Computed values

Sc3NiGa3Ge2 (P-62m, no. 189)
functional: PBEsol
softest optical mode frequency at q = 0 (negative if unstable): 116.7 cm-1